First-principles data

compound; symmetry; system; theory; remark; result
intermetallic Mg3PtPd2Zn3; P-62m; substitutional Sn impurity at the Zn site, 1 in 9; r2SCAN; -; substitution energy 0.08 eV
intermetallic FePt2Ni; P4/mmm; substitutional In impurity at the Fe site, 1 in 8; HSE06; -; "net spin moment of the cell 39.27 μB; largest spin moment on one atom 3.746 μB"
Hf2VPd2Ni2As4; Pm; substitutional In impurity at the Pd site (10-fold site), 1 in 6; r2SCAN; -; "lattice constant a 6.440 Å; lattice constant b 3.853 Å; lattice constant c 7.384 Å; mean distance from the doped site to its 10 nearest neighbours 2.933 Å; change in volume per atom 2.367 %"
titanium cobalt silicide (TiCoSi); P2_1/m; -; PET-OMat-S (machine-learned potential); without LO-TO splitting; highest zone-center phonon 437 cm-1
intermetallic HfZrZn4; Immm; (1 0 0)-oriented surface, 8.5 Å film; PET-OMAD-S (machine-learned potential); -; surface energy 1.70 J/m2
lead sulfite; P2_1/m; (0 1 0)-oriented surface, 5.3 Å film; HSE06@PBE; -; electron affinity 2.49 eV
cesium titanium telluride (CsTiTe2); C2/c; (0 0 1)-oriented surface, 8.8 Å film; LDA; -; largest spin moment on one atom 1.278 μB
intermetallic Zr3PtCu2Al3; P-62m; (10-10)-oriented surface, 22.7 Å film; HSE06; -; work function 3.23 eV